Calculated properties

Within HSE, the C(N)–V(B) center in boron nitride in F-43m (charge -1, spin 1/2, about Cs symmetry, nucleus: B with 4 N at 1.52 to 1.59 Å, 1.52 Å from the atom with the most spin, mean of 2 alike, the lower in isotropic coupling's size of 2 such) (remark: in a test radical the isotropic part was over 25% off the all-electron value) is found to have a boron-11 hyperfine tensor eigenvalue closest to zero of -6.01 MHz, an intermediate-magnitude principal value of the ¹¹B hyperfine tensor of -13.5 MHz, a boron-11 HFC principal value (largest in magnitude) of -13.8 MHz and a core spin-polarisation contribution to the ¹¹B Fermi contact term of 0.91 MHz.